DFT results

Within r2SCAN, PdSi23O48 (C2) is found to have a modulus of rigidity (G) of 35 GPa and a Young's modulus (Y) of 80 GPa. Within r2SCAN+rVV10, ordered KW₃Se₁.₅S₁.₅ (P3̄) is found to have a modulus of rigidity (G) of 25 GPa and a Young's modulus (Y) of 64 GPa. NbTeCl (C2/m) was studied in r2SCAN+D4, where its modulus of rigidity (G) equals 20 GPa and its Young's modulus (Y) equals 49 GPa. LiRh₃O₆ (C2/m) was studied in r2SCAN, where its modulus of rigidity (G) equals 29 GPa and its Young's modulus (Y) equals 78 GPa. TaW7C8 (P-6m2) was studied in r2SCAN, where its modulus of rigidity (G) equals 265 GPa and its Young's modulus (Y) equals 648 GPa. Within r2SCAN, Sr₂LaV₂O₇ (Cmcm) is found to have a modulus of rigidity (G) of 82 GPa and a Young's modulus (Y) of 210 GPa. Ta₂MoSi₆ (C222) was studied in r2SCAN+rVV10, where its modulus of rigidity (G) equals 161 GPa and its Young's modulus (Y) equals 383 GPa. Ba₈Ta₁₄WTcO₄₈ (P312) was studied in r2SCAN, where its modulus of rigidity (G) equals 39 GPa and its Young's modulus (Y) equals 102 GPa. KBaScMoO₆ (F4̄3m) was studied in r2SCAN, where its modulus of rigidity (G) equals 97 GPa and its Young's modulus (Y) equals 241 GPa. Ba₂InAs₂F (P4₂/mcm) was studied in r2SCAN+rVV10, where its modulus of rigidity (G) equals 20 GPa and its Young's modulus (Y) equals 53 GPa. Within r2SCAN, TiPd (Pnma) is found to have a modulus of rigidity (G) of 52 GPa and a Young's modulus (Y) of 141 GPa. Within r2SCAN, MgTi₃Ta₂C₆ (C2/m) is found to have a modulus of rigidity (G) of 191 GPa and a Young's modulus (Y) of 459 GPa. Co₂Ti₃O₈ (R3̄m) was studied in r2SCAN+U, where its modulus of rigidity (G) equals 55 GPa and its Young's modulus (Y) equals 146 GPa. gamma-YDS was studied in r2SCAN, where its modulus of rigidity (G) equals 66 GPa and its Young's modulus (Y) equals 172 GPa. As measured, it has a shear modulus of 61 GPa (γ, ceramic) and a Young's modulus of 155 GPa (γ, ceramic). Within r2SCAN, Zr₅BSb₃ (P6₃/mcm) is found to have a modulus of rigidity (G) of 81 GPa and a Young's modulus (Y) of 199 GPa. Within r2SCAN+rVV10, K2NiF4-type Ca2GeO4 (I4/mmm) is found to have a modulus of rigidity (G) of 99 GPa and a Young's modulus (Y) of 245 GPa. Within r2SCAN+rVV10, KLaTi₃Bi₃Sb₂ (C2/m) is found to have a modulus of rigidity (G) of 18 GPa and a Young's modulus (Y) of 47 GPa. Within r2SCAN, Ti3TaO3N (P4mm) is found to have a modulus of rigidity (G) of 87 GPa and a Young's modulus (Y) of 232 GPa. La₇Rh₆ (P6₃/m) was studied in r2SCAN, where its modulus of rigidity (G) equals 21 GPa and its Young's modulus (Y) equals 56 GPa. Within r2SCAN, Ir₁₀Cu₄Au₁₆Be₁₀Al₅ (I4/m) is found to have a modulus of rigidity (G) of 65 GPa and a Young's modulus (Y) of 176 GPa. Within r2SCAN, Ti₁₆NbRu₁₅ (Fm3̄m) is found to have a modulus of rigidity (G) of 109 GPa and a Young's modulus (Y) of 280 GPa. B2 ScRh (Pm3̄m) was studied in r2SCAN, where its modulus of rigidity (G) equals 65 GPa and its Young's modulus (Y) equals 171 GPa. Within r2SCAN+rVV10, Zn₈B₁₂O₂₅ (P4̄3m) is found to have a modulus of rigidity (G) of 93 GPa and a Young's modulus (Y) of 236 GPa. Within r2SCAN, cubic perovskite strontium manganese trioxide is found to have a modulus of rigidity (G) of 127 GPa and a Young's modulus (Y) of 313 GPa.